{"compound": "Al13O20", "space_group": "C2/m", "method": "r2SCAN", "density [g/cm3]": 3.54, "decomposition energy (negative if stable) [meV per atom]": 74, "cohesive energy per atom [eV atom⁻¹]": 6.32}
{"compound": "RuOsB2", "space_group": "P-6m2", "method": "r2SCAN", "density [g/cm3]": 12.75, "decomposition energy (negative if stable) [meV per atom]": -1, "cohesive energy per atom [eV atom⁻¹]": 7.01, "N(EF) [per eV per atom]": 0.23}
{"compound": "hcp Tc", "space_group": "P63/mmc", "system": "no spin", "method": "r2SCAN", "density [g/cm3]": 11.45, "cohesive energy per atom [eV atom⁻¹]": 6.25, "N(EF) [per eV per atom]": 0.898, "lab value": "Tc (P63/mmc): cohesive energy = 678 kJ/mol (sublimation enthalpy at 298 K); Tc (hexagonal, P63/mmc): density = 11.5 g/cm³ (293.15 K)"}
{"compound": "orthorhombic barium chloride", "space_group": "Pnma", "method": "r2SCAN", "density [g/cm3]": 3.89, "decomposition energy (negative if stable) [meV per atom]": -2876, "cohesive energy per atom [eV atom⁻¹]": 4.49, "lab value": "density = 3.9 g/cm³ (given as relative density), cohesive energy = 4.42 eV per atom (heats of formation)"}
{"compound": "La10Zn6O21", "space_group": "Pm", "method": "r²SCAN+U", "density [g/cm3]": 6.41, "decomposition energy (negative if stable) [meV per atom]": 96}
{"compound": "AcSn3", "space_group": "I4/mmm", "method": "r2SCAN", "density [g/cm3]": 8.01, "cohesive energy per atom [eV atom⁻¹]": 3.81, "N(EF) [per eV per atom]": 0.596}
{"compound": "Tm2ZrS5", "space_group": "Pnma", "method": "r²SCAN+rVV10", "density [g/cm3]": 6.25, "decomposition energy (negative if stable) [meV per atom]": -11}
{"compound": "MnGa3Nb12O35F", "space_group": "P1", "method": "r2SCAN", "density [g/cm3]": 5.27, "decomposition energy (negative if stable) [meV per atom]": 81, "cohesive energy per atom [eV atom⁻¹]": 6.33}
{"compound": "RhPd3Si2", "space_group": "P-62m", "method": "r2SCAN", "density [g/cm3]": 9.45, "decomposition energy (negative if stable) [meV per atom]": 26, "cohesive energy per atom [eV atom⁻¹]": 5.21, "N(EF) [per eV per atom]": 0.39}
{"compound": "Ti8Ta3C11", "space_group": "I4/mmm", "method": "r2SCAN", "density [g/cm3]": 7.64, "decomposition energy (negative if stable) [meV per atom]": 24, "cohesive energy per atom [eV atom⁻¹]": 7.53, "N(EF) [per eV per atom]": 0.18}
{"compound": "Th4TiN5", "space_group": "Immm", "method": "r2SCAN", "density [g/cm3]": 10.83, "decomposition energy (negative if stable) [meV per atom]": 46, "cohesive energy per atom [eV atom⁻¹]": 6.96, "N(EF) [per eV per atom]": 0.42}
{"compound": "Ru2PtSn6", "space_group": "P-3m1", "method": "r2SCAN", "density [g/cm3]": 9.43, "decomposition energy (negative if stable) [meV per atom]": 66, "cohesive energy per atom [eV atom⁻¹]": 4.40, "N(EF) [per eV per atom]": 0.49}
{"compound": "HoOI", "space_group": "P4/nmm", "method": "r2SCAN", "density [g/cm3]": 7.04, "decomposition energy (negative if stable) [meV per atom]": -126}
{"compound": "NiRuGa2", "space_group": "Fm-3m", "method": "r2SCAN", "density [g/cm3]": 9.73, "cohesive energy per atom [eV atom⁻¹]": 4.50, "N(EF) [per eV per atom]": 0.44}
{"compound": "GaAlGe5O13", "space_group": "P-1", "method": "r²SCAN+rVV10", "density [g/cm3]": 5.99, "decomposition energy (negative if stable) [meV per atom]": 22, "cohesive energy per atom [eV atom⁻¹]": 5.30}
{"compound": "CsSc4Se6", "space_group": "C2/m", "method": "r2SCAN", "density [g/cm3]": 4.49, "decomposition energy (negative if stable) [meV per atom]": 4, "cohesive energy per atom [eV atom⁻¹]": 4.84, "N(EF) [per eV per atom]": 0.27}
{"compound": "tau7-Fe2Al3Si3", "method": "r2SCAN", "density [g/cm3]": 4.43, "decomposition energy (negative if stable) [meV per atom]": 15, "cohesive energy per atom [eV atom⁻¹]": 4.48, "N(EF) [per eV per atom]": 0.24}
{"compound": "KAl4O2N3", "space_group": "P-4m2", "method": "r²SCAN+rVV10", "density [g/cm3]": 3.23, "decomposition energy (negative if stable) [meV per atom]": 84, "cohesive energy per atom [eV atom⁻¹]": 5.66}
{"compound": "Ti2TaSn2C2", "space_group": "P-3m1", "method": "r2SCAN", "density [g/cm3]": 8.34, "cohesive energy per atom [eV atom⁻¹]": 6.23, "N(EF) [per eV per atom]": 0.449}
{"compound": "Mo15Se19", "space_group": "P63/m", "method": "r2SCAN", "density [g/cm3]": 6.17, "decomposition energy (negative if stable) [meV per atom]": 47, "cohesive energy per atom [eV atom⁻¹]": 4.48, "N(EF) [per eV per atom]": 0.50}
{"compound": "InAs (indium arsenide)", "space_group": "Pbam", "method": "r2SCAN", "density [g/cm3]": 5.40, "decomposition energy (negative if stable) [meV per atom]": 42, "cohesive energy per atom [eV atom⁻¹]": 2.98, "lab value": "InAs (F-43m): cohesive energy = 145 kcal/mol (four-coordinate structure); InAs (cubic, F-43m): density = 5.667 g/cm³ (300 K)"}
{"compound": "brownmillerite dicalcium aluminate", "method": "r2SCAN", "density [g/cm3]": 3.50, "decomposition energy (negative if stable) [meV per atom]": -1, "cohesive energy per atom [eV atom⁻¹]": 6.15, "lab value": "density = 3.481 g/cm³ (X-ray density)"}
{"compound": "MgO", "space_group": "P63/mmc", "method": "r2SCAN", "density [g/cm3]": 3.59, "decomposition energy (negative if stable) [meV per atom]": 33, "cohesive energy per atom [eV atom⁻¹]": 5.22, "lab value": "MgO (Fm-3m): density = 3.58 g/cm³ (Irtran 5), cohesive energy = 1000 kJ/mol, or 5.182 eV per atom (enthalpy of atomization)"}
{"compound": "MoO3", "space_group": "Fdd2", "method": "r2SCAN", "density [g/cm3]": 3.96, "decomposition energy (negative if stable) [meV per atom]": 91, "cohesive energy per atom [eV atom⁻¹]": 5.52, "lab value": "MoO3 (molybdite, Pnma): density = 4.71 g/cm³ (299 K, X-ray density); MoO3 (rhombic, Pnma): cohesive energy = 5.5367 eV per atom (0 K)"}
{"compound": "Pb2InTe2I", "space_group": "Cmcm", "method": "r2SCAN", "density [g/cm3]": 6.95, "decomposition energy (negative if stable) [meV per atom]": 52, "cohesive energy per atom [eV atom⁻¹]": 2.78}
{"compound": "TcOs3", "space_group": "P63/mmc", "method": "r2SCAN", "density [g/cm3]": 19.78, "decomposition energy (negative if stable) [meV per atom]": -14, "cohesive energy per atom [eV atom⁻¹]": 7.67, "N(EF) [per eV per atom]": 0.64}
{"compound": "Cd31CmAsTe23S8", "space_group": "Cm", "method": "r²SCAN+rVV10", "density [g/cm3]": 5.69, "decomposition energy (negative if stable) [meV per atom]": 42, "cohesive energy per atom [eV atom⁻¹]": 2.63}
{"compound": "TaNbB2", "space_group": "Amm2", "method": "r2SCAN", "density [g/cm3]": 10.84, "decomposition energy (negative if stable) [meV per atom]": -1, "cohesive energy per atom [eV atom⁻¹]": 7.56, "N(EF) [per eV per atom]": 0.22}
{"compound": "NiAs-type magnesium selenide", "method": "r2SCAN", "density [g/cm3]": 4.19, "decomposition energy (negative if stable) [meV per atom]": 25, "cohesive energy per atom [eV atom⁻¹]": 3.57, "lab value": "MgSe (cubic): density = 4.2 g/cm³; MgSe (phase not stated): cohesive energy = 662 kJ/mol (heats of formation)"}
{"compound": "Ti3O4", "space_group": "P1", "method": "r²SCAN+U", "density [g/cm3]": 4.51, "decomposition energy (negative if stable) [meV per atom]": 49}
{"compound": "Na3C26(BH4)2", "space_group": "P3", "method": "r²SCAN+rVV10", "density [g/cm3]": 1.85, "decomposition energy (negative if stable) [meV per atom]": 10, "N(EF) [per eV per atom]": 0.06}
{"compound": "CaEr4Sb4Te", "space_group": "I4/mmm", "method": "r2SCAN", "density [g/cm3]": 7.45, "decomposition energy (negative if stable) [meV per atom]": 27, "N(EF) [per eV per atom]": 0.08}